Simulation summary

compound  space group  functional  excess of the least direct gap over the band gap by DD-r2SCANH [eV]
SiO₂  #224  DD-r2SCANH  0.60
SnGa₄ZnBeGeP₈  #111  DD-r2SCANH with spin-orbit coupling  0.08
LiB13C2  Imma  DD-r2SCANH  0.32